Computed values

## bare TiN(100) surface versus an amorphous Al₂O₃ surface with 7.2 OH per nm², initial uptake of MoO2Cl2 after the inhibitor 1,2,4-triazole (100 Pa; a layer with a one-molecule gap in each cell wherever it stays), precursor pressure at the surface 10 Pa
transition-state theory on optB88-vdW//r2SCAN+rVV10 (no better than guessing on published processes) results
remark: r2SCAN+rVV10 missed its lab check on sticking probabilities; first steps on ideal surfaces, not a film's selectivity; one patch of a glass that a learned potential made; the limits are for a further step that takes 1 s or no time; the slab has a lower form; this approach missed its lab check on selectivity
lower limit of log10 of the uptake rate on TiN(100) over that on Al2O3 (250 °C): -2.1
upper limit of log10 of the uptake rate on TiN(100) over that on Al2O3 (250 °C): 0.0